{"formula": "LuAu2", "sg": "I4/mmm", "xc": "r²SCAN", "square root of the per-axis mean-square displacement (MSD) of Lu at 298 K [angstrom]": 0.076, "square root of the per-axis mean-square displacement (MSD) of Au at 298 K [angstrom]": 0.091}
{"formula": "Ba2LaFeO6", "sg": "Fm-3m", "xc": "r2SCAN+U", "square root of the per-axis mean-square displacement (MSD) of Ba at 298 K [angstrom]": 0.091, "square root of the per-axis mean-square displacement (MSD) of La at 298 K [angstrom]": 0.065, "square root of the per-axis mean-square displacement (MSD) of Fe at 298 K [angstrom]": 0.057, "square root of the per-axis mean-square displacement (MSD) of O at 298 K [angstrom]": 0.104}
{"formula": "Fe9O10", "sg": "P-1", "xc": "r2SCAN+U", "square root of the per-axis mean-square displacement (MSD) of Fe at 298 K [angstrom]": 0.074, "square root of the per-axis mean-square displacement (MSD) of O at 298 K [angstrom]": 0.077}
{"formula": "Ca2TiMoO6", "sg": "P-1", "xc": "r2SCAN+U", "square root of the per-axis mean-square displacement (MSD) of Ca at 298 K [angstrom]": 0.082, "square root of the per-axis mean-square displacement (MSD) of Ti at 298 K [angstrom]": 0.066, "square root of the per-axis mean-square displacement (MSD) of Mo at 298 K [angstrom]": 0.052, "square root of the per-axis mean-square displacement (MSD) of O at 298 K [angstrom]": 0.079}